Calculations on tetragonal Ba8Bi4OF2(1 0 1) surface (I4/mmm) (Ba termination above Bi, Ba and F, from the bulk band edges) with r2SCAN+rVV10 yield an ionisation energy of 2.56 eV.

Calculations on the (10-2) surface of HfTi3O8 (P-1) (ending in HfTiO6 over 2 Ti, from the bulk band edges) with HSE06 hybrid DFT yield an ionisation energy of 7.60 eV.

With HSE06 hybrid DFT, we obtain for orthorhombic CuAlSeS(1 0 1) surface (I2_12_12_1) (Cu termination above Se, from the bulk band edges) an ionisation energy of 5.96 eV.

With r2SCAN+rVV10, we obtain for hexagonal SrAs(10-10) surface (P-62m) (Sr termination above 2 As, Sr and Sr2As2, from the bulk band edges) an ionisation energy of 3.10 eV.